* lead zinc oxide (PbZnO2) in Pnma, orthorhombic, at 8 GPa: DFT (PBEsol) lowest Γ-point phonon frequency excluding acoustic modes (imaginary reported as negative) 40.00 cm⁻¹
* MgMnNi4Au2N2 in I4/mmm, tetragonal, -2% biaxial strain in the (100) plane: r2SCAN+rVV10 (remark: not the ground state) total magnetic moment per atom 0.38 μB/atom
* strontium lutetium tungsten oxide (Sr2LuWO6) in C2/m, monoclinic, +2.25% shear strain between [100] and [010]: r2SCAN+D3(BJ) density of states within about 0.2 eV of the Fermi energy 0.351 states/eV per atom, strain energy 0.927 meV per atom, shear stress σs 1.007 GPa
* palladium tungsten phosphide (PdWP2) in P63/mmc, hexagonal: DFT (PBEsol) formation energy from the elements -0.46 eV per atom
* La2AgGa3 intermetallic in Cm, monoclinic: DFT (PBEsol) density of states within about 0.2 eV of the Fermi energy 0.501 states/eV per atom, VRH shear modulus G 42.35 GPa, E_Hill 105.4 GPa, free-carrier plasma energy averaged over all directions 2.283 eV, direction-averaged resistivity scaling figure of merit (ρ0λ) 35.90 10⁻¹⁶ Ω m², νH 0.244
* Cs2AgTlCl4F2 in I4/mmm: r2SCANh (remark: doubtful: the cell and its end members may not have kept one structure) E_mix (ref. Cs2AgTlF6 and Cs2AgTlCl6, both Fm-3m) 29.35 meV per atom
* barium copper arsenide (BaCu4As2) in R-3m, rhombohedral: DFT (r2SCAN) density of states within about 0.2 eV of the Fermi energy 0.233 states/eV per atom
* Hf3Te2SeH3I3 in Cm, monoclinic: DFT (LDA) formation energy from the elements -1.05 eV per atom
* AgCu2Cl4 in I-4: DFT (PBEsol) C33 21.44 GPa, C44 11.55 GPa, νH 0.326, speed of sound (longitudinal, polycrystalline) 2.596 km s⁻¹, transverse wave speed cT in a polycrystalline solid 1.319 km s⁻¹, Debye characteristic temperature from elastic data 155.5 K
* Nb2WCN2 in Amm2, orthorhombic, +3% shear strain between [010] and [001]: optB88-vdW density of states within about 0.2 eV of the Fermi energy 0.175 states/eV per atom, strain energy 5.784 meV per atom, shear stress σs 5.779 GPa
* Au2CdGeSe2Te2 in Fmm2, orthorhombic, on the lattice of Ag2CdGeSe2Te2: r2SCAN+rVV10 density of states within about 0.2 eV of the Fermi energy 0.082 states/eV per atom
* Ga2AlTe3 in C2/m: r2SCAN+D3(BJ) computed band gap Eg 1.56 eV
* vanadium zinc aluminum carbide (V4ZnAlC2) in P-6m2, hexagonal, on the lattice of V4AuAlC2: DFT (r2SCAN) density of states within about 0.2 eV of the Fermi energy 0.596 states/eV per atom
* LiLu2O3H in Immm, orthorhombic: MACE-MPA-0 (machine-learned potential) formation energy from the elements -2.67 eV per atom
* Mo5Cu intermetallic in P4/mmm, tetragonal: DFT (r2SCAN) average volume per atom 15.0 Å3/atom
* Ba3PtAu2P3 in R32: DFT (PBEsol) density of states within about 0.2 eV of the Fermi energy 0.171 states/eV per atom, VRH shear modulus G 36.96 GPa, E_Hill 94.87 GPa, C11 144.4 GPa, C12 66.72 GPa, C13 35.04 GPa
* strontium gold silicide (SrAuSi) in P63/mmc, hexagonal: DFT (PBEsol) (remark: without LO-TO splitting) top zone-centre optical mode 299 cm⁻¹
* potassium strontium bismuth iodide (KSrBiI6) in P312, trigonal: MACE-MPA-0 (machine-learned potential) formation energy from the elements -1.28 eV per atom
* Ga3N2P in I-4m2, tetragonal: r2SCAN+D3(BJ) average volume per atom 13.8 Å3/atom
* ordered In0.25Al0.75P in P-4m2, tetragonal, at 0.5 GPa: WC average volume per atom 21.5 Å3/atom
* AgCdSeF in P4/nmm, tetragonal, on the lattice of AgPbSeF: DFT (r2SCAN) density of states within about 0.2 eV of the Fermi energy 0.152 states/eV per atom
* Y2CN2O2 in P63/mmc, hexagonal, +2.25% uniaxial strain along [0001]: DD-r2SCANH computed Eg (direct) 6.274 eV
* Sb2Sc2Se3STe2 in Cm: r2SCAN+D3(BJ) formation energy from the elements -1.06 eV per atom
* half-Heusler HfPdSn, -1.2% biaxial strain in the (111) plane: hybrid DFT (HSE06) computed Eg (direct) 1.686 eV